At the HSE06, on r2SCAN's cells level, tetragonal ZnCuKTe₂ [I4̄m2] shows a dE_g/dP (HSE06) of 104.3 meV per GPa.

At the HSE06, on r2SCAN's cells level, rhombohedral Au₃K₃Sb₂ [R3̄m] shows a dE_g/dP (HSE06) of -95.9 meV per GPa.

At the HSE06, on r2SCAN's cells level, NaErP2S6 [P-1] (remark: 4f levels left out) shows a dE_g/dP (HSE06) of -17.8 meV per GPa and a dE_g/d(ln V) (HSE06) of 0.52 eV.

At the HSE06, on r2SCAN+rVV10's cells level, cubic RhNaRb₂F₆ [Fm3̄m] shows a dE_g/dP (HSE06) of 26.6 meV per GPa.

At the HSE06, on r2SCAN's cells level, rhombohedral Mg₂NCl [R3̄m] shows a dE_g/dP (HSE06) of 78.0 meV per GPa and a dE_g/d(ln V) (HSE06) of -6.80 eV.

At the HSE06, on r2SCAN+rVV10's cells level, tetragonal AuCsI₃ perovskite [I4/mmm] shows a dE_g/dP (HSE06) of -329.2 meV per GPa and a dE_g/d(ln V) (HSE06) of 5.36 eV.